{"compound": "RhAg8", "space_group": "I4/mmm, No. 139", "method": "PBEsol", "ΘD (elastic) [K]": 245.7}